DFT results

When the reaction CH3C(C)CH3* → CH3C(C)CH2* + H* on Al-terminated Al3Ti(110) is calculated with harmonic transition-state theory on optB88-vdW//rev-vdW-DF2 (remark: the same calculation in rev-vdW-DF2 missed its lab check on barriers), the log10 of the forward rate constant in s⁻¹ (200 °C) is 2.4, the log10 of the forward rate constant in s⁻¹ (300 °C) is 4.3, the log10 of the forward rate constant in s⁻¹ (400 °C) is 5.6 and the log10 of the backward rate constant in s⁻¹ (300 °C, per site at unit coverages) is 6.6.
We ran harmonic transition-state theory on optB88-vdW//rev-vdW-DF2 on the reaction CH2CHCH2* + O* → CH2CCH2* + OH* on Mo(111) (remark: the same calculation in rev-vdW-DF2 missed its lab check on barriers) and found that its log10 of the forward rate constant in s⁻¹ (200 °C, per site at unit coverages) is 0.5, its log10 of the forward rate constant in s⁻¹ (300 °C, per site at unit coverages) is 2.7, its log10 of the forward rate constant in s⁻¹ (400 °C, per site at unit coverages) is 4.2 and its log10 of the backward rate constant in s⁻¹ (300 °C, per site at unit coverages) is 7.0.
We ran harmonic transition-state theory on rev-vdW-DF2 on the reaction Al(CH3CH(CH2)CH3)(MeCp)* → Al(MeCp)* + CH3CH(CH2)CH3* on Al/Sc-terminated Al3Sc(111) (remark: this method missed its lab check on barriers) and found that its log10 of the forward rate constant in s⁻¹ (200 °C) is 5.2, its log10 of the forward rate constant in s⁻¹ (300 °C) is 6.5, its log10 of the forward rate constant in s⁻¹ (400 °C) is 7.4 and its log10 of the backward rate constant in s⁻¹ (300 °C, per site at unit coverages) is 5.1.
When the elementary step SiHCl* + * → SiH* + Cl* on TaSi2(10-12) with Si termination is calculated with harmonic transition-state theory on r2SCAN+rVV10//rev-vdW-DF2 (remark: the same calculation in rev-vdW-DF2 missed its lab check on barriers), the log10 of the forward rate constant in s⁻¹ (200 °C) is 4.8, the log10 of the forward rate constant in s⁻¹ (300 °C) is 6.2, the log10 of the forward rate constant in s⁻¹ (400 °C) is 7.3 and the log10 of the backward rate constant in s⁻¹ (300 °C, per site at unit coverages) is 2.5.
We ran harmonic transition-state theory on optB88-vdW//rev-vdW-DF2 on the reaction cyclo[C(C)CCHCHCH]* → CHCHCHC(C)C* on Ni/Si-terminated NiSi(111) (remark: the same calculation in rev-vdW-DF2 missed its lab check on barriers; the surface itself rearranges) and found that its log10 of the forward rate constant in s⁻¹ (200 °C) is -4.5, its log10 of the forward rate constant in s⁻¹ (300 °C) is -1.4 and its log10 of the forward rate constant in s⁻¹ (400 °C) is 0.8.
We ran harmonic transition-state theory on RPBE//rev-vdW-DF2 on the reaction Ru(EtCp)* + O* → Ru* + cyclo[C(CH2CH3)(O)CHCHCHCH]* on Ru(0001) (remark: only an estimate, as no saddle converged) and found that its log10 of the forward rate constant in s⁻¹ (200 °C, per site at unit coverages) is -16.0, its log10 of the forward rate constant in s⁻¹ (300 °C, per site at unit coverages) is -11.1, its log10 of the forward rate constant in s⁻¹ (400 °C, per site at unit coverages) is -7.7 and its log10 of the backward rate constant in s⁻¹ (300 °C, per site at unit coverages) is 7.6.
When the reaction PH* → H* + P* on Ir(111) is calculated with harmonic transition-state theory on rev-vdW-DF2 (remark: this method missed its lab check on barriers; the saddle is mainly another motion than the bond's breaking), the log10 of the forward rate constant in s⁻¹ (200 °C) is 9.2, the log10 of the forward rate constant in s⁻¹ (300 °C) is 9.9, the log10 of the forward rate constant in s⁻¹ (400 °C) is 10.4 and the log10 of the backward rate constant in s⁻¹ (300 °C, per site at unit coverages) is 4.4.
We ran harmonic transition-state theory on rev-vdW-DF2 on the reaction TiBr2* → TiBr* + Br* on Si-terminated C49-TiSi2(021) (axes a < c < b) (remark: this method missed its lab check on barriers) and found that its log10 of the forward rate constant in s⁻¹ (200 °C) is 9.4, its log10 of the forward rate constant in s⁻¹ (300 °C) is 9.9, its log10 of the forward rate constant in s⁻¹ (400 °C) is 10.3 and its log10 of the backward rate constant in s⁻¹ (300 °C, per site at unit coverages) is 7.3.
We ran harmonic transition-state theory on RPBE//rev-vdW-DF2 on the reaction RuO3* → RuO2* + O* on Al-terminated RuAl(100) and found that its log10 of the forward rate constant in s⁻¹ (200 °C) is 9.9, its log10 of the forward rate constant in s⁻¹ (300 °C) is 10.5, its log10 of the forward rate constant in s⁻¹ (400 °C) is 10.9, its log10 of the backward rate constant in s⁻¹ (300 °C, per site at unit coverages) is -0.5 and its log10 of the reaction probability per collision from the gas (300 °C) is 0.0.
We ran harmonic transition-state theory on RPBE//rev-vdW-DF2 on CCHCO* → CHC* + CO* on Rh(111) and found that its log10 of the forward rate constant in s⁻¹ (200 °C) is 10.3, its log10 of the forward rate constant in s⁻¹ (300 °C) is 11.0, its log10 of the forward rate constant in s⁻¹ (400 °C) is 11.6 and its log10 of the backward rate constant in s⁻¹ (300 °C, per site at unit coverages) is 3.1.
When Ta(HBr)(NH)Br2* → Ta(NH)Br2* + HBr* on TaN(10-11) (ε phase, N-term.) is calculated with harmonic transition-state theory on RPBE//rev-vdW-DF2, the log10 of the forward rate constant in s⁻¹ (200 °C) is 6.8, the log10 of the forward rate constant in s⁻¹ (300 °C) is 7.8, the log10 of the forward rate constant in s⁻¹ (400 °C) is 8.5 and the log10 of the backward rate constant in s⁻¹ (300 °C, per site at unit coverages) is 4.0.
When the reaction C2H4* + O* → CH2CH* + OH* on W(110) is calculated with harmonic transition-state theory on optB88-vdW//rev-vdW-DF2 (remark: the same calculation in rev-vdW-DF2 missed its lab check on barriers), the log10 of the forward rate constant in s⁻¹ (200 °C, per site at unit coverages) is -1.5, the log10 of the forward rate constant in s⁻¹ (300 °C, per site at unit coverages) is 1.1, the log10 of the forward rate constant in s⁻¹ (400 °C, per site at unit coverages) is 3.0 and the log10 of the backward rate constant in s⁻¹ (300 °C, per site at unit coverages) is 6.7.
We ran harmonic transition-state theory on RPBE//rev-vdW-DF2 on the dissociation of adsorbed SiHCH3 into adsorbed CH3 and SiH on the Si-terminated (112) surface of tetragonal MoSi2 and found that its log10 of the forward rate constant in s⁻¹ (200 °C) is 1.3, its log10 of the forward rate constant in s⁻¹ (300 °C) is 3.2 and its log10 of the forward rate constant in s⁻¹ (400 °C) is 4.6.
We ran harmonic transition-state theory on RPBE//rev-vdW-DF2 on the reaction NiCl* → Ni* + Cl* on Al/Ni-terminated NiAl(110) precovered with 7.5 AlCl per nm² (simulation cell of 0.94 nm² in the surface plane) (remark: the layer rearranges into a higher form than its reference, and a lower one may exist; the barrier may be far too high, as the top wasn't joined to the reactant; no saddle, as the path falls straight to the products) and found that its log10 of the forward rate constant in s⁻¹ (200 °C) is 4.0, its log10 of the forward rate constant in s⁻¹ (300 °C) is 5.4 and its log10 of the forward rate constant in s⁻¹ (400 °C) is 6.4.
We ran harmonic transition-state theory on rev-vdW-DF2 on the elementary step CH2C(O)CHO* + * → CH2C(O)CO* + H* on Cu(111) (remark: this method missed its lab check on barriers) and found that its log10 of the forward rate constant in s⁻¹ (200 °C) is 5.0, its log10 of the forward rate constant in s⁻¹ (300 °C) is 6.4, its log10 of the forward rate constant in s⁻¹ (400 °C) is 7.4 and its log10 of the backward rate constant in s⁻¹ (300 °C, per site at unit coverages) is 9.7.
We ran harmonic transition-state theory on optB88-vdW//rev-vdW-DF2 on CCCHCCF2(ads) → CCCHCCF(ads) + F(ads) on Al-terminated θ-phase CuAl2(001) (remark: the same calculation in rev-vdW-DF2 missed its lab check on barriers) and found that its log10 of the forward rate constant in s⁻¹ (200 °C) is 10.3, its log10 of the forward rate constant in s⁻¹ (300 °C) is 10.7, its log10 of the forward rate constant in s⁻¹ (400 °C) is 11.0 and its log10 of the backward rate constant in s⁻¹ (300 °C, per site at unit coverages) is -8.8.